Crystal & Symmetry & Method & Remark & Result \\
\hline
MnCN2 & P63/mmc & r2SCAN meta-GGA & - & maximum local magnetic moment 4.17 μB; μ_0M_s 0.00 T; min(E$_{non}$-FM) − E$_{FM}$ -110 meV per magnetic atom \\
rhombohedral Ca$_{3}$Pa$_{2}$Si$_{10}$ & R$\bar{3}$m & r2SCAN meta-GGA & the magnetic order is undecided & maximum local magnetic moment 0.32 μB; μ_0M_s 0.04 T; abs(P(E$_{F}$)) 1 %; min(E$_{non}$-FM) − E$_{FM}$ 1 meV per magnetic atom \\
TlFeO₂ & R3 & r²SCAN+U & - & maximum local magnetic moment 3.72 μB; μ_0M_s 0.00 T; min(E$_{non}$-FM) − E$_{FM}$ -262 meV per magnetic atom \\
monoclinic Ba$_{4}$Ti$_{2}$O$_{7}$ & C2/m & r2SCAN meta-GGA & the magnetic order is undecided & maximum local magnetic moment 0.09 μB; μ_0M_s 0.01 T; abs(P(E$_{F}$)) 33 %; min(E$_{non}$-FM) − E$_{FM}$ 4 meV per magnetic atom \\
cubic VCo$_{2}$Zn & Fm$\bar{3}$m & r2SCAN meta-GGA & - & maximum local magnetic moment 1.35 μB; μ_0M_s 0.00 T; abs(P(E$_{F}$)) 0.0 % \\
orthorhombic Li$_{2}$TiCl$_{4}$ & Imma & r²SCAN+U+rVV10 & - & maximum local magnetic moment 1.55 μB; μ_0M_s 0.00 T; min(E$_{non}$-FM) − E$_{FM}$ -33 meV per magnetic atom \\
NaV2F6 & P4/nbm & r²SCAN+U & - & maximum local magnetic moment 1.87 μB; min(E$_{non}$-FM) − E$_{FM}$ 3 meV per magnetic atom \\
tetragonal KCrTe & P4/nmm & r2SCAN meta-GGA & - & maximum local magnetic moment 4.04 μB; μ_0M_s 0.00 T; min(E$_{non}$-FM) − E$_{FM}$ -283 meV per magnetic atom \\
Mn3Co4Ge & Im-3m & r2SCAN meta-GGA & - & maximum local magnetic moment 3.10 μB; μ_0M_s 1.65 T; abs(P(E$_{F}$)) 93 %; min(E$_{non}$-FM) − E$_{FM}$ 80 meV per magnetic atom \\
monoclinic NaCuMnSe$_{2}$ & P2$_{1}$/m & r2SCAN meta-GGA & - & maximum local magnetic moment 4.11 μB; μ_0M_s 0.00 T; min(E$_{non}$-FM) − E$_{FM}$ -187 meV per magnetic atom \\
orthorhombic Ba$_{2}$Cu$_{3}$O$_{5}$ & Imm2 & r2SCAN meta-GGA & - & maximum local magnetic moment 0.60 μB; μ_0M_s 0.00 T; min(E$_{non}$-FM) − E$_{FM}$ -3 meV per magnetic atom \\
MnTcO3 & R3 & r²SCAN+U & - & maximum local magnetic moment 4.19 μB; μ_0M_s 0.00 T; min(E$_{non}$-FM) − E$_{FM}$ -147.2 meV per magnetic atom \\